When the (11-23) facet of strontium hafnium oxide Sr$_{2}$Hf$_{7}$O$_{16}$ (R-3, no. 148) is calculated with r2SCAN meta-GGA, the surface energy is 1.00 J/m2.

We ran r2SCAN+rVV10 on Zn$_{3}$Al$_{2}$SeS$_{5}$(10-11) surface (R3, no. 146) and found that its surface energy is 0.81 J/m2.

When the (10-2) facet of magnesium zinc selenide Mg$_{4}$ZnSe$_{5}$ (P2$_{1}$, no. 4) is calculated with r2SCAN meta-GGA, the surface energy is 0.48 J/m2.

When the (110) facet of Zr$_{2}$Al$_{3}$ intermetallic (Fdd2, no. 43) is calculated with r2SCAN meta-GGA, the surface energy is 1.95 J/m2.

We ran r2SCAN meta-GGA on the (104) facet of Li$_{3}$TiIn$_{4}$ intermetallic (P4/mmm, no. 123) and found that its surface energy is 0.73 J/m2.

We ran r2SCAN+rVV10 on the (3-2-12) surface of Nb8Fe (R-3) and found that its surface energy is 2.77 J/m2.

When the (331) facet of FeIr$_{7}$ intermetallic (Fm-3m, no. 225) is calculated with r2SCAN meta-GGA, the surface energy is 2.83 J/m2.

When the (110) surface of HfZrO (Pmn21) is calculated with r2SCAN meta-GGA, the surface energy is 1.82 J/m2.

When BaAg$_{2}$SiS$_{4}$(001) surface (I222, no. 23) is calculated with r2SCAN meta-GGA, the surface energy is 0.37 J/m2.

When the (010) facet of hafnium chromium boride HfCrB$_{4}$ (Cmmm, no. 65) is calculated with DFT (PBEsol), the surface energy is 3.00 J/m2.

We ran r2SCAN meta-GGA on the (110) facet of molybdenum manganese boride MoMn$_{2}$B$_{4}$ (Immm, no. 71) and found that its surface energy is 2.15 J/m2.

When the (011) facet of sodium tin telluride NaSn$_{4}$Te$_{5}$ (Immm, no. 71) is calculated with r2SCAN+rVV10, the surface energy is 0.39 J/m2.

We ran r2SCAN meta-GGA on the (11-24) facet of calcium gold phosphide CaAuP (P6$_{3}$/mmc, no. 194) and found that its surface energy is 0.79 J/m2.

When the (201) facet of lanthanum tin oxide LaSnO (P4/nmm, no. 129) is calculated with r2SCAN+rVV10, the surface energy is 0.80 J/m2.

When Cu$_{2}$CdGeSe$_{2}$S$_{2}$(010) surface (Pmn2$_{1}$, no. 31) is calculated with r2SCAN meta-GGA, the surface energy is 0.19 J/m2.

We ran r2SCAN meta-GGA on the (114) facet of lanthanum magnesium silicide La$_{3}$Mg$_{4}$Si$_{4}$ (Immm, no. 71) and found that its surface energy is 0.98 J/m2.